Simulation summary

According to r2SCAN+rVV10, tetrakis(ethylmethylamido)hafnium adsorbed on a full inhibitor layer of aniline (bound by aniline → C6H6N* + ½ H2; 2.0 per nm²) on bare W(110) slab (slab cell with a surface area of 1.48 nm²) (remark: not checked against measurements) has an E_ads of the molecule (negative = bound) of -1.17 eV.
At the r2SCAN+rVV10 level, MoCl5 adsorbed on a full inhibitor layer of methanethiol (bound by MeSH + OH* → CH3S* + H2O; 4.5 per nm²), less one molecule per cell, on a-Al₂O₃ slab with 7.2 surface OH per nm² (slab cell with a surface area of 1.11 nm²) (remark: not checked against measurements; includes a rearrangement of the surface; one patch of a glass that a learned potential made; the slab has a lower form) shows an E_ads of the molecule (negative = bound) of -1.69 eV.
According to r2SCAN+rVV10, (tert-butylimido)tris(dimethylamido)tantalum adsorbed on NH₂/NH-terminated amorphous Si₃N₄ (4.3 NH₂/nm², 4.3 NH/nm²) (slab cell with a surface area of 1.16 nm²) (remark: not checked against measurements; crowded by its periodic images; one patch of a glass that a learned potential made; the slab has a lower form) has an E_ads of the molecule (negative = bound) of -1.15 eV.
According to r2SCAN+rVV10, butylphosphonic acid adsorbed on hydroxylated monoclinic ZrO₂(1̄11) with 4.5 bridging OH nm⁻² (slab cell with a surface area of 1.33 nm²) (remark: not checked against measurements; includes a rearrangement of the surface) has an E_ads of the molecule (negative = bound) of -2.47 eV.
At the rev-vdW-DF2//r2SCAN+rVV10 level, tetrakis(dimethylamido)hafnium adsorbed on a full inhibitor layer of 1,2,4-triazole (bound by triazole → C2H3N3*; 3.8 per nm²), less one molecule per cell, on bare Ru(0001) slab (slab cell with a surface area of 1.57 nm²) (remark: not checked against measurements; it binds more strongly between the inhibitors) shows an E_ads of the molecule (negative = bound) of -0.80 eV.
At the r2SCAN+rVV10 level, bis(ethylcyclopentadienyl)ruthenium adsorbed on a full inhibitor layer of aniline (bound by aniline → C6H6N* + ½ H2; 2.0 per nm²) on bare Co(0001) (1.47 nm² cell) (remark: not checked against measurements; the inhibitors move aside, over an unknown barrier) shows an E_ads of the molecule (negative = bound) of -0.87 eV.
According to r2SCAN+rVV10, MoO2Cl2 adsorbed on a full inhibitor layer of butanal (bound by butanal → C4H7O* + ½ H2; 5.6 per nm²) on clean TiN(100) (slab cell with a surface area of 1.78 nm²) (remark: not checked against measurements; it binds more strongly between the inhibitors) has an E_ads of the molecule (negative = bound) of -0.60 eV.
At the HSE06-D3(BJ)//r2SCAN+rVV10 level, (benzene)(1,3-cyclohexadiene)ruthenium adsorbed on a full inhibitor layer of (dimethylamino)trimethylsilane (bound by SiMe3(NMe2) + H* → SiC3H9* + C2H7N; 2.8 per nm²), less one molecule per cell, on a-SiO₂ slab with 4.1 surface OH per nm² (slab cell with a surface area of 1.45 nm²) (remark: not checked against measurements; one patch of a glass that a learned potential made; the slab has a lower form) shows an E_ads of the molecule (negative = bound) of -0.74 eV.
According to rev-vdW-DF2//r2SCAN+rVV10, tetrakis(dimethylamido)hafnium adsorbed on a full inhibitor layer of acetic acid (bound by AcOH + OH* → C2H3O2* + H2O; 4.1 per nm²) on native oxide of molybdenum, modeled as amorphous MoO₃ with 4.1 OH per nm² (slab cell with a surface area of 1.46 nm²) (remark: not checked against measurements; a structure isn't fully relaxed; includes a rearrangement of the surface; one patch of a glass that a learned potential made; the reference layer relaxed to a lower form) has an E_ads of the molecule (negative = bound) of -1.08 eV.
At the rev-vdW-DF2//r2SCAN+rVV10 level, Mo(C6H6)2 adsorbed on a full inhibitor layer of aniline (bound by aniline → C6H6N* + ½ H2; 2.6 per nm²), less one molecule per cell, on bare Mo(110) (1.54 nm² cell) (remark: not checked against measurements; a structure isn't fully relaxed) shows an E_ads of the molecule (negative = bound) of -1.29 eV.
According to ωB97M-V//r2SCAN+rVV10, MoF6 adsorbed on amorphous HfO2 with 6.7 F per nm² (1.19 nm² cell) (remark: not checked against measurements; includes a rearrangement of the surface; one patch of a glass that a learned potential made; the slab has a lower form) has an E_ads of the molecule (negative = bound) of -1.71 eV.
According to rev-vdW-DF2//r2SCAN+rVV10, (dimethylamino)trimethylsilane adsorbed on Si0.5Ge0.5(100), with OH on each dimer's Si and H on its Ge, on alternate sides of the row (slab cell with a surface area of 1.22 nm²) (remark: not checked against measurements; one random arrangement of the alloy) has an E_ads of the molecule (negative = bound) of -0.83 eV.
According to r2SCAN+rVV10, tetrakis(dimethylamido)hafnium adsorbed on a full inhibitor layer of butanethiol (bound by BuSH → C4H9S* + ½ H2; 6.1 per nm²), less one molecule per cell, on bare Cu(111) (1.48 nm² cell) (remark: not checked against measurements) has an E_ads of the molecule (negative = bound) of -0.70 eV.
At the ωB97M-V//r2SCAN+rVV10 level, MoO2Cl2 adsorbed on a full inhibitor layer of bis(dimethylamino)dimethylsilane (bound by SiMe2(NMe2)2 + 2 H* → SiC4H13N* + C2H7N; 2.0 per nm²) on W native oxide, modeled as a-WO₃ with 4.1 OH/nm² (slab cell with a surface area of 1.46 nm²) (remark: not checked against measurements; one patch of a glass that a learned potential made; other bonds change too) shows an E_ads of the molecule (negative = bound) of -0.92 eV.
At the r2SCAN+rVV10 level, HfCl4 adsorbed on a full inhibitor layer of (dimethylamino)trimethylsilane (bound by SiMe3(NMe2) → SiC5H14N* + ½ H2; 0.9 per nm²) on bare NiSi(010) surface, indexed in Pnma with b as the shortest axis (slab cell with a surface area of 1.13 nm²) (remark: not checked against measurements; the slab has a lower form) shows an E_ads of the molecule (negative = bound) of -1.75 eV.
At the optB88-vdW//r2SCAN+rVV10 level, MoO2Br2 adsorbed on bare Pt(111) slab (slab cell with a surface area of 1.07 nm²) (remark: not checked against measurements; its electronic state is in doubt; the adsorbed molecule has a nearly broken bond) shows an E_ads of the molecule (negative = bound) of -1.58 eV.
According to optB88-vdW//r2SCAN+rVV10, MoCl5 adsorbed on a full inhibitor layer of acetic acid (bound by AcOH + OH* → C2H3O2* + H2O; 5.6 per nm²), less one molecule per cell, on Cu₂O(100) model of the Cu native oxide, with 5.6 bridging OH sites per nm² (slab cell with a surface area of 1.43 nm²) (remark: not checked against measurements) has an E_ads of the molecule (negative = bound) of -1.07 eV.
According to optB88-vdW//r2SCAN+rVV10, butanethiol adsorbed on clean TiSi₂(001) with the C54 structure (slab cell with a surface area of 1.57 nm²) (remark: not checked against measurements; the slab has a lower form) has an E_ads of the molecule (negative = bound) of -1.43 eV.
According to rev-vdW-DF2//r2SCAN+rVV10, (tert-butyl)phosphine adsorbed on Si(100)-(2×1):H with one H per dimer atom (slab cell with a surface area of 1.18 nm²) (remark: not checked against measurements) has an E_ads of the molecule (negative = bound) of -0.33 eV.
At the optB88-vdW//r2SCAN+rVV10 level, MoCl5 adsorbed on a full inhibitor layer of ethanol (bound by EtOH + OH* → C2H5O* + H2O; 4.7 per nm²) on amorphous Ta2O5 with 4.7 OH per nm² (1.27 nm² cell) (remark: not checked against measurements; it binds more strongly between the inhibitors; one patch of a glass that a learned potential made; the slab has a lower form) shows an E_ads of the molecule (negative = bound) of -0.70 eV.